Sc2Ga2Al3 (space group C2/m) was studied in DFT-r2SCAN, where its B0 equals 91 GPa.

Within DFT-r2SCAN, ZrNiAg (space group P4/nmm) is found to have an interband ε2 at 3 eV of 19 and an interband ε2 at 5 eV of 9.8.

Within r²SCAN+rVV10 shifted to the HSE06 gap, Cs2Cd2S3 (space group C2/m) is found to have a calculated excess of the optical onset over the energy gap of 0.17 eV, a direct-transition absorption onset at α = 10 × 10⁴ cm⁻¹ of 3.64 eV, a direct contribution to the absorption coefficient at 589 nm of 0.00 per μm and an ideal solar cell efficiency for a 0.5 μm thick absorber with direct absorption only of 9.7 %.

Within DFT-r2SCAN, Na4ScNp3S8 (space group R-3m) is found to have a density-of-states mass of conduction electrons of 0.33 mₑ, a Nc at 300 K of 4.7e+18 cm^-3, a CB1–CB2 separation within the CBM spin channel of 0.09 eV, an energy offset to the CBM of the other spin channel of 0.39 eV, an effective mass of holes of 1.3 mₑ and a valence band DOS mass of 2.7 mₑ.

Within r²SCAN+rVV10, InBiPo (space group Pnma) is found to have a 5s-projected electron count per In site in the occupied bands of 1.3, a normalized first moment of the occupied In 5s projected density of states about the VBM of -5.44 eV, a 5p-projected electron count per In site in the occupied bands of 1.7, a 6s-projected electron count per Bi site in the occupied bands of 1.8, a normalized first moment of the occupied Bi 6s projected density of states about the VBM of -10.54 eV and a 6p-projected electron count per Bi site in the occupied bands of 3.1.

Cs2PaNpSe6 (space group Fm-3m) was studied in DFT-HSE06, where its calculated VBM–CBM gap equals 0.00 eV.

La6Ni2Ru (space group P21/c) was studied in DFT-r2SCAN, where its mean atomic volume equals 29.7 A^3/atom.

Within DFT-r2SCAN, Ba2AgIn2 (space group C2/m) is found to have a formation energy of -0.47 eV/atom.

EuGa2Si2O8 (space group P-3) was studied in DFT-HSE06, where its calculated minimum direct band gap equals 2.17 eV.

Within r²SCAN+rVV10, La4GaSe3 (space group Pm-3m) is found to have a mean Bader atomic volume of lanthanum of 24.0 Å3, a mean Bader atomic volume of gallium of 34.8 Å3 and a mean Bader atomic volume of selenium of 33.0 Å3.

La2GeMoO8 (space group I-4) was studied in DFT-r2SCAN, where its B/G ratio equals 3.99, its longitudinal wave speed cL equals 5.50 km s⁻¹, its transverse sound velocity equals 2.38 km s⁻¹, its average elastic wave velocity vm equals 2.69 km s⁻¹, its Debye temp. equals 335 K and its minimum lattice thermal conductivity κ_min equals 1.0 W/mK.

ScPtIn2 (space group Cmcm) was studied in DFT-r2SCAN, where its B0 equals 109 GPa.